| Crystal | Space group | Case | Method | Remark | γ$_{surf}$ [J/m^2] | expt. |
|---|---|---|---|---|---|---|
| V$_{2}$TaMoC$_{4}$(010) slab | C2/m | 6.0-Å-thick slab | DFT-PBEsol | - | 3.24 | - |
| gallium phosphide(110) slab | - | 3.8-Å-thick slab | DFT (r2SCAN) | doubtful: it includes the strain energy of another functional's geometry | 0.71 | surface energy 1.9 J/m² (zinc-blende, (110) face) |
| AlInN$_{2}$(11$\bar{2}$0) slab | R$\bar{3}$m | 7.6-Å-thick slab | DFT (LDA) | - | 2.22 | - |
| Cd$_{2}$ZnTe$_{3}$(100) slab | I$\bar{4}$m2 | 9.1-Å-thick slab | DFT-PBE | - | 0.21 | - |